Calculated properties

Li2Ca5Si4S8 (P-3m1) | r2SCAN+rVV10 | bulk modulus K: 62 GPa
cubic Co1 H8 Ni3 (Pm-3m, #221) | DFT (r2SCAN) | bulk modulus K: 180 GPa
trigonal Au2 In3 (P-3m1, #164) | DFT (r2SCAN) | bulk modulus K: 63 GPa
monoclinic C3 Zr4 (C2/m, #12) | DFT (PBEsol) | bulk modulus K: 180 GPa
tetragonal scandium nickel borocarbide (ScNi2B2C) (I4/mmm, #139) | DFT (r2SCAN) | bulk modulus K: 211 GPa
rhombohedral Ag1 In1 Te4 Y2 (R3m, #160) | r2SCAN+rVV10 | bulk modulus K: 40 GPa
ZnMn3O7 (R-3) | DFT (r2SCAN) | bulk modulus K: 118 GPa
monoclinic Cs1 Se1 Te2 Tl1 Zr1 (P2_1/c, #14) | DFT (r2SCAN) | bulk modulus K: 12 GPa